First-principles data

With PBEsol on HSE06 geometries, we obtain for silicon-site technetium (TcSi) in α-quartz silica (charge +2, spin 1/2, about C2 symmetry, nucleus: O with 1 Si at 1.74 Å and 1 Tc at 1.74 Å, 1.74 Å from the atom with the most spin, mean of 2 alike) an isotropic ¹⁷O hyperfine coupling a of -3.71 MHz, an axial ¹⁷O hyperfine coupling b (A∥ = a + 2b) of -18.6 MHz, a quadrupole coupling eQVzz/h of ¹⁷O of -4.23 MHz and a net spin on the atom (in its Voronoi cell) of 0.105 electrons.
Calculations on interstitial F in Ti in P63/mmc (most stable site, F next to 6 Ti) with r2SCAN yield a shortest F-Ti distance of 2.16 Å and a distance of F from the nearest ideal Ti site of 2.05 Å.
With r²SCAN on HSE06 geometries, we obtain for the carbon–nitrogen complex (CO–NO) in monoclinic hafnia in #14 (charge +2, spin 1/2, on the O site with 3 Hf at a mean 2.08 Å and the O site with 3 Hf at a mean 2.08 Å, about C1 symmetry, nucleus: O with 4 Hf at 2.07 to 2.31 Å, 4.05 Å from the atom with the most spin) (remark: in a test radical the isotropic part was over 25% off the all-electron value) an isotropic ¹⁷O hyperfine coupling a of -8.18 MHz and an axial ¹⁷O hyperfine coupling b (A∥ = a + 2b) of -2.58 MHz.
Calculations on the reaction Ru(tmm)(CO)3 → Ru(tmm)(CO)2* + CO* (Ru(tmm)(CO)3 = tricarbonyl(trimethylenemethane)ruthenium) at a full inhibitor layer of (dimethylamino)trimethylsilane (bound by SiMe3(NMe2) → SiC5H14N* + ½ H2; 1.8 per nm²) on pristine Pt(111) (1.67 nm² cell) with r²SCAN+rVV10 (remark: not checked against measurements; the inhibitors move aside, over an unknown barrier) yield a reaction energy (from the separated reactants to the adsorbed products) of -2.09 eV.
Calculations on a C atom (bonded to O and 2 C, and to Ru of the surface) of intact adsorbed hexafluoroacetylacetone (enol) on Ru(0001), with a quarter layer of O in hcp hollows (2×2) (coverage 0.99 per nm²) with r²SCAN+rVV10 yield a bond length C-O of 1.40 Å, a shortest bond length C-C of 1.49 Å, a longest bond length C-C of 1.54 Å, a bond length C-Ru (to the surface) of 2.11 Å and a height above the adsorbate-free surface's top heavy atom of 0.9 Å.
With r²SCAN with a full core hole, we obtain for an O atom (of a hydroxyl; neighbours Ga at 1.90 Å (which has 4 O), Ga at 2.03 Å (5 O); H at 0.978 Å; 0.98 Å from the defect) at interstitial H (charge +1; as a hydroxyl; nearest metals Ga at 2.3 Å, Ga at 2.4 Å, In at 2.6 Å, Ga at 3.0 Å and Ga at 3.0 Å) in non-crystalline InGaZnO4 formed by cooling at 3 kelvin per picosecond (remark: such values missed their lab check; a learned potential made the glass) a shift of the onset of the O K-edge absorption (relative to the same atom without the defect) of 1.61 eV and a shift of the centroid of the O K-edge absorption (relative to the same atom without the defect) of 0.95 eV.
Calculations on zirconium-site germanium (GeZr) in monoclinic zirconium dioxide (net spin 1 μB at charge +1 and 0 μB at charge 0) with r²SCAN + one-dimensional multiphonon theory with HSE06 coupling (remark: the host also self-traps holes; from an extrapolated curve; such values missed their lab check badly, and real capture can be far faster) yield a direct multiphonon capture cross-section at 300 K (hole capture at charge 0) of 2.3e-18 cm².
With harmonic transition-state theory on r²SCAN+rVV10//rev-vdW-DF2, we obtain for the splitting of adsorbed Al(CH3CH(CH2)CH3)2I into surface-bound Al(CH3CH(CH2)CH3)2 and one iodine adatom on the aluminum-terminated (110) face of Al3Ti (remark: the same calculation in rev-vdW-DF2 missed its lab check on barriers; no saddle, as the path falls straight to the products; further bonds break past the saddle) a log10 of the forward rate constant in s⁻¹ (200 °C) of 13.0, a log10 of the forward rate constant in s⁻¹ (300 °C) of 13.1, a log10 of the forward rate constant in s⁻¹ (400 °C) of 13.1, a log10 of the backward rate constant in s⁻¹ (300 °C, per site at unit coverages) of 11.2 and a log10 of the reaction probability per collision from the gas (300 °C) of 0.0.
With RPBE//r²SCAN+rVV10, we obtain for the reaction As (adatom) + Si (top layer) → As (top layer) + Si (adatom) (incorporation of an adatom) on clean Si(001)-(2×1) surface, εxx = εyy = +3.0% (2.51 nm² cell) (remark: not checked against measurements; a bare dimer is flat rather than buckled in some state; on this stretched face a flat dimer may be lower) an incorporation energy (negative if favourable) of -0.24 eV.
With B2GP-PLYP-D3(BJ)//ωB97X-D3(BJ), we obtain for the gas-phase EI fragmentation pathway SiFCl2Br + e⁻ → SiFClBr + Cl⁺ + 2e⁻ (remark: not checked against measurements) a thermochemical threshold energy at 0 K of 17.55 eV.
With RPBE ΔSCF on r²SCAN+rVV10 geometries, we obtain for a C atom (bonded to O and Mo; one of 4 alike) of intact adsorbed Mo(CO)6 on pristine NiAl (110) facet (coverage 1.08 per nm²) (remark: its lab check passed, but had no case like this; at best metastable, as a reacted form is lower) a core-level C 1s binding energy (from the Fermi level, calibrated to one measured line) of 286.04 eV.
Calculations on gaseous Ir(NH2) (name: amidoiridium) with ωB97X-D3(BJ) yield a zero-point energy of 0.653 eV.
With ωB97M(2)//PBE0-D3(BJ), we obtain for the gas-phase reaction Ti(OMe)3(OEt) → Ti(OH)(OMe)3 + C2H4 (remark: not checked against measurements) a reaction enthalpy at 298 K of 67.1 kJ/mol.
With optB88-vdW//rev-vdW-DF2, we obtain for HCN adsorbed on Al/Rh-terminated RhAl(110) (remark: the same calculation in rev-vdW-DF2 missed its lab check) an adsorption energy (negative if bound) of -1.20 eV and a formation energy (against CH4(g), NH3(g) and H2(g)) of 1.90 eV.
Calculations on WOCl* → WCl* + O* on W(110) with r²SCAN+rVV10//rev-vdW-DF2 (remark: this method puts whole depositions too far uphill) yield a reaction energy (each species adsorbed separately) of -0.08 eV.
Calculations on oxygen-site boron (BO) in rutile germania in #136 with r²SCAN with HSE06 band edges (remark: an unsure finite-size correction; a charge may not be stable) yield a zero phonon line (hole capture at charge +3) of 1.93 eV, a relaxation energy (hole capture at charge +3) of 2.31 eV, a mean phonon energy (hole capture at charge +3) of 38 meV, a lower bound on the Huang Rhys factor (hole capture at charge +3) of 60.4 and a classical barrier to nonradiative capture (hole capture at charge +3) of 0.02 eV.
Calculations on an O atom (bonded to 1 In, 1 Ga and 1 Zn; 3.36 Å from the defect) at interstitial H (charge -1; as a hydroxyl; nearest metals In at 2.5 Å, In at 2.6 Å, In at 2.6 Å, Ga at 2.9 Å and In at 3.0 Å) in amorphous In-Ga-Zn oxide (In:Ga:Zn = 1:2:1) with LAK on r²SCAN geometries (remark: such values missed their lab check; a learned potential made the glass; it may ionize in a larger cell; metals trap two of the electrons, and in HSE06 such forms are almost never as stable as charge +1; includes a lasting rearrangement of the glass) yield a quadrupole coupling C_Q of ¹⁷O of 5.65 MHz.
With r²SCAN-D4//rev-vdW-DF2, we obtain for the sublimation 1/2 Al2(C5H10N)2H4(s) → AlC5H12N(g) (C5H10N has SMILES C1CC[N-]CC1) (molecular crystal, space group P21/c, 2 formula units per primitive cell) (remark: the same calculation in rev-vdW-DF2 missed its lab check on differences between like compounds) a static sublimation energy (no vibrations) of 172.0 kJ/mol and a sublimation enthalpy at 298 K of 165.6 kJ/mol.
Calculations on the gas-phase dissociation tBuCl → CH3CCl(CH2)CH3 + H (parent molecule: tert-butyl chloride) with ωB97M-V//ωB97X-D3(BJ) (remark: not checked against measurements) yield a bond dissociation energy at 0 K of 4.31 eV.
Calculations on monoclinic HfO2 (P21/c) containing V substituents at 12.5% of cation sites, with charge neutrality kept by cation vacancies at 3.12% of cation sites (stress-free, one quasi-random Hf27V4O64 cell) with HSE06 (remark: not checked against measurements) yield a shortest edge of the pseudocubic cell of 5.087 Å, a middle edge of the pseudocubic cell of 5.115 Å and a longest edge of the pseudocubic cell of 5.341 Å.
Calculations on the gas-phase reaction RhH(PF3)4 + NH3 → Rh(NH2)(PF3)4 + H2 with ωB97M-V//PBE0-D3(BJ) (remark: not checked against measurements; a species has a lower, rearranged form) yield a reaction enthalpy at 298 K of 294.6 kJ/mol, a Gibbs energy of reaction at 298 K and 1 bar of 290 kJ/mol, a Gibbs energy of reaction at 500 K and 1 bar of 288 kJ/mol and a Gibbs energy of reaction at 700 K and 1 bar of 285 kJ/mol.
Calculations on the reaction SiCl2(g) + Cl* → SiCl3* (insertion in a surface bond) at a surface Si atom on Cl-terminated Si(001)-(2×1) under +3.0% in-plane strain (2.51 nm² cell) with transition-state theory on rev-vdW-DF2//r²SCAN+rVV10 (remark: not checked against measurements) yield a log10 of the rate of crossing the barrier in s⁻¹ (from the gas at 1 Torr, per free site, 400 °C) of 0.1, a log10 of the rate of crossing the barrier in s⁻¹ (from the gas at 1 Torr, per free site, 600 °C) of 0.5, a log10 of the rate of crossing the barrier in s⁻¹ (from the gas at 1 Torr, per free site, 800 °C) of 0.7, a log10 of the rate of crossing the barrier in s⁻¹ (from the gas at 1 Torr, per free site, 1000 °C) of 0.9, a log10 of the rate constant of crossing the barrier in s⁻¹ (from the adsorbed state, 400 °C) of 9.3 and a log10 of the rate constant of crossing the barrier in s⁻¹ (from the adsorbed state, 600 °C) of 9.8.
With r²SCAN+rVV10, we obtain for the band of the twist of NH2 bonded to two Si (mixed with the Mo-N stretch of N bonded to Mo and Si; Si-N stretch of N bonded to Mo and Si; the lower in wavenumber of 2 such; one mode per cell) at the reacting site after the step N-MoF5* + N2H4 → N-MoF4(NHNH2)* + HF (earlier: MoF6 binds at N-H and loses F as HF; one surface proton had also moved) on (0001) surface of β-Si3N4 bearing 6.0 NH2 and 6.0 NH per square nanometer (1.5 nm² cell) (remark: such values missed their lab check in r2SCAN+rVV10; the product may have lower forms) a harmonic wavenumber of 1090 cm-1.
Calculations on Pt7Cu in Fm-3m (r2SCAN structure) with HSE06 + Boltzmann transport with a constant mean free path (remark: the same calculation in r2SCAN missed its lab check; the mean Hall coefficient's sign depends on the scattering that is assumed) yield an ordinary weak-field Hall coefficient at 295 K (negative if electron-like) of 0.029 ×10⁻¹⁰ m³/C.
Calculations on Na on Al's site in wurtzite AlN in P63mc (charge -2, atom: N with 3 Al at 1.80 to 1.81 Å and 1 Na at 2.17 Å, 2.2 Å from the defect) with r²SCAN ΔSCF (remark: such values missed their lab check) yield a core-level N 1s binding-energy shift (relative to the perfect crystal) of -2.27 eV, an initial-state part of the N 1s shift (relative to the perfect crystal) of -2.27 eV and a final-state (screening) part of the N 1s shift (relative to the perfect crystal) of 0.00 eV.
Calculations on the aqueous cleavage of the Si-Si bond of SiH2(OH)-SiH2OH (a cluster model of silicon) by HF (3 further explicit waters, etchant at 1 mol/L, associative path) with B3LYP-D4/C-PCM (remark: this method missed its lab check) yield a Gibbs energy rise at 25 °C (between the two points that set ωB97M-V's barrier) of 62.7 kJ/mol.
Calculations on the gas-phase dissociation ZnMe(hfac)⁺ → Zn(hfac) + CH3⁺ (hfac: hexafluoroacetylacetonato) with ωB97M-V//ωB97X-D3(BJ) (remark: not checked against measurements) yield a dissociation energy at 0 K of 3.43 eV.
Calculations on the nitrogen–vacancy complex (NO–VLa) in rhombohedral LAO in #167 (charge +2, C1 symmetry, local vibrational mode: the highest of 3 found about its light atoms) with r2SCAN (remark: its lab check passed, but had no case like this; the structure may be metastable in r2SCAN; further local modes may be missing) yield a harmonic wavenumber of 1195 cm-1 and a harmonic wavenumber (¹⁵N in place of ¹⁴N at the defect's N) of 1173 cm-1.
Calculations on the tungsten interstitial (W_{i}) in gallium nitride with r2SCAN (remark: this charge state isn't settled) yield a distance from the W atom to its nearest neighbour, N (charge +3) of 2.06 Å.
With DD-RSH-CAM, we obtain for yttrium-site silver (AgY) in beta-yttrium fluoride (remark: this charge state isn't settled) a distance from the Ag atom to its nearest neighbour, F (charge +3) of 1.85 Å, a displacement of the Ag atom from the lattice site (charge +3) of 0.61 Å, a distance from the Ag atom to its nearest neighbour, F (charge +2) of 1.88 Å, a displacement of the Ag atom from the lattice site (charge +2) of 0.57 Å, a distance from the Ag atom to its nearest neighbour, F (charge 0) of 2.00 Å and a displacement of the Ag atom from the lattice site (charge 0) of 0.41 Å.
With optB88-vdW//r²SCAN+rVV10, we obtain for the reaction [C4H9O3P]H* + MoCl5 → [C4H9O3P]MoCl4* + HCl at a full inhibitor layer of butylphosphonic acid (bound by BuPO3H2 → PC4H10O3* + ½ H2; 5.9 per nm²), less one molecule per cell, on bare Mo(110) (1.54 nm² cell) (remark: not checked against measurements; from a constrained structure, not a true saddle; the reference layer relaxed to a lower form) a transition-state energy (relative to the separated reactants) of 0.66 eV.
Calculations on the reaction Mo(CO)6 → Mo(CO)5* + CO at a full inhibitor layer of ethanol (bound by EtOH + OH* → C2H5O* + H2O; 5.4 per nm²), less one molecule per cell, on amorphous Al2O3 film surface with an areal OH density of 7.2/nm² (1.11 nm² cell, gas at 10 Pa) with transition-state theory on rev-vdW-DF2//r²SCAN+rVV10 (remark: not checked against measurements; an unconfirmed saddle; one patch of a glass that a learned potential made; the separated products may be too high; the slab has a lower form; with estimated vibrations) yield a log10 of the net rate per site in s⁻¹, ignoring competing reactions (150 °C) of -32.3, a log10 of the net rate per site in s⁻¹, ignoring competing reactions (250 °C) of -26.2 and a log10 of the net rate per site in s⁻¹, ignoring competing reactions (350 °C) of -22.0.